- BaMgLi2V2O8 in P-3: r2SCAN+D3(BJ)-ATM (remark: doubtful) hole mass (harmonic mean over directions) 2.991 m_e
- Fr4AuBr3 in Cmmm: GGA-PBEsol hole mass (harmonic mean over directions) 1.206 m_e, shear modulus (Hill average) 5.20 GPa, Young's modulus (Hill average) 13.58 GPa, Poisson's ratio (Hill average) 0.307, longitudinal speed of sound in a polycrystal 1.813 km/s
- ScHOSe in P21/m: GGA-PBEsol hole mass (harmonic mean over directions) 0.615 m_e, shear modulus (Hill average) 29.12 GPa, Young's modulus (Hill average) 77.63 GPa, Poisson's ratio (Hill average) 0.333, longitudinal speed of sound in a polycrystal 5.263 km/s
- PbZnSe2 in R3m: r2SCAN+rVV10 hole mass (harmonic mean over directions) 0.680 m_e
- Ag2SiS3 in Cmc21: PBEsol+D3 hole mass (harmonic mean over directions) 0.759 m_e
- Ca3CdF4Cl4 in Pm: LDA (remark: doubtful) hole mass (harmonic mean over directions) 1.934 m_e
- CsRbAg2BrCl3 in Cm: r²SCAN hole mass (harmonic mean over directions) 1.730 m_e
- RaIn2Br6 in R3: rev-vdW-DF2 (remark: doubtful) hole mass (harmonic mean over directions) 3.037 m_e
- BaTa2O6 in C2/m: TASK (remark: doubtful) hole mass (harmonic mean over directions) 1.314 m_e
- CsSrTlI6 in P312: TASK (remark: doubtful) hole mass (harmonic mean over directions) 2.681 m_e
- LaBiO2Te in I4mm: LDA hole mass (harmonic mean over directions) 0.546 m_e
- Fr4CuBr3 in Cmmm: GGA-PBEsol hole mass (harmonic mean over directions) 1.407 m_e, shear modulus (Hill average) 4.88 GPa, Young's modulus (Hill average) 12.71 GPa, Poisson's ratio (Hill average) 0.302, longitudinal speed of sound in a polycrystal 1.843 km/s
- Zn3PBrI2 in Pm: GGA-PBEsol hole mass (harmonic mean over directions) 0.403 m_e, shear modulus (Hill average) 14.47 GPa, Young's modulus (Hill average) 37.04 GPa, Poisson's ratio (Hill average) 0.280, longitudinal speed of sound in a polycrystal 3.151 km/s
- Sr2AsBr in R-3m: r²SCAN hole mass (harmonic mean over directions) 0.703 m_e
- Na2CuPS4 in I-4: optB88-vdW hole mass (harmonic mean over directions) 1.764 m_e
- BaSeCl in Immm: M11-L hole mass (harmonic mean over directions) 1.874 m_e
- BaWS4 in I41/amd: vdW-DF3-opt1 hole mass (harmonic mean over directions) 2.254 m_e
- In4GaAs4P in Imm2: HSE06 hole mass (harmonic mean over directions) 0.096 m_e, energy of mixing from Ga5As4P and In5As4P in the Imm2 structure 15.81 meV/atom
- Cs2SCl4IBr in I4mm: r²SCAN hole mass (harmonic mean over directions) 1.346 m_e
- Na5F4Br in I4/m: HSE06 (remark: doubtful) hole mass (harmonic mean over directions) 5.706 m_e
- Cs2AuAs in Cmcm: r²SCAN hole mass (harmonic mean over directions) 0.992 m_e
- CaSc2TiO6 in R3: r²SCAN hole mass (harmonic mean over directions) 2.052 m_e
- SnPtO4 in I41md: r2SCAN-L hole mass (harmonic mean over directions) 2.173 m_e
- MgZnSn2O6 in R3: BEEF-vdW (remark: doubtful) hole mass (harmonic mean over directions) 2.394 m_e
- Cu2CdSiSeSTe2 in P1: HISS hole mass (harmonic mean over directions) 0.306 m_e, shear modulus (Hill average) 27.10 GPa, Young's modulus (Hill average) 70.75 GPa, highest zone-centre vibration of the computed cell 482.8 cm⁻¹, energy of mixing from Cu2CdSiS2Te2 and Cu2CdSiSe2Te2 in the C2 structure 0.716 meV/atom, Poisson's ratio (Hill average) 0.305
- PbZn3TeS3 in Pm: GGA-PBEsol (remark: doubtful) hole mass (harmonic mean over directions) 1.113 m_e
- YGaAl2N4 in P-42m, lattice fixed to that of InGaAl2N4: LDA hole mass (harmonic mean over directions) 1.858 m_e
- InGa4N5 in Imm2: r²SCAN (remark: doubtful) hole mass (harmonic mean over directions) 0.385 m_e
- MgCdZn2Te3S in Cm: r²SCAN hole mass (harmonic mean over directions) 0.285 m_e, highest zone-centre vibration of the computed cell 303.1 cm⁻¹, energy of mixing from MgCdZn2S4 and MgCdZn2Te4 in the Cm structure 44.70 meV/atom
- In5Al2As5P2 in R3m: r²SCAN hole mass (harmonic mean over directions) 0.148 m_e
- CsRbBi2S4 in C2: MS1 (remark: doubtful) hole mass (harmonic mean over directions) 3.863 m_e
- Na2BeGeSe2S2 in C2: r²SCAN hole mass (harmonic mean over directions) 0.593 m_e, highest zone-centre vibration of the computed cell 536.1 cm⁻¹, energy of mixing from Na2BeGeSe4 and Na2BeGeS4 in the I-4 structure 3.97 meV/atom